formula, space group, system, method, remark, result
In2Ga3As3Sb2, "Cm, No. 8", -, PBEsol, -, lowest zone-center optical phonon frequency (negative if imaginary) 38.04 1/cm
Rb3K5Pd4S4Se4, P1, -, mBEEF, doubtful: it includes the strain energy of another functional's geometry, heat of formation -1.05 eV atom⁻¹
Ti4NiGe3, I4/mcm, "(100) surface, 9.7 Å film", HSE06, -, total magnetic moment per atom 0.33 μB per atom
TiSiC2, Pmc21, "(110) surface, 11.4 Å film", PBEsol, -, γ_surf 1.99 J/m2
Zn3Mo2O9, "P21/m, No. 11", "Bi-on-Mo substitution (BiMo) (site 2 of 2), 1 in 4", LDA, -, total spin magnetic moment of the cell 0.975 μB; largest single-site spin moment (m_max) 0.203 μB
2H-niobium diselenide, "P63/mmc, No. 194", "neutral Se-site vacancy (VSe), 24-atom cell, Se-rich", LDA, doubtful: it includes the strain energy of another functional's geometry, formation energy E_f 2.51 eV
RbAgBr3, "I4/m, No. 87", -, LDA, -, density of states within about 0.4 eV of the Fermi energy 0.259 states/eV per atom
Mg4LaY, "F-43m, No. 216", -, PBEsol, -, density of states within about 0.4 eV of the Fermi energy 1.052 states/eV per atom